Calculations on trigonal GeTiO$_4$ (P$\bar{3}$m1) (25% unlike-species pairs, P$\bar{3}$m1 ordering) with rigid-ion Morse (force field) yield an atomic volume of 22.0 Å³/atom.